Computed values

Formula  Method  Remark  Barrier height from the adsorbed reactant to the transition state [eV]
MoO2(CH3)Br* dissociation into MoO2Br* and CH3* on Mo(110)  RPBE//rev-vdW-DF2  -  0.41
CH2C(O)CHCO* dissociation to CHC(O)CHCO* + H* at the (10-11) surface of ruthenium  r²SCAN+rVV10//rev-vdW-DF2  the same calculation in rev-vdW-DF2 missed its lab check  0.92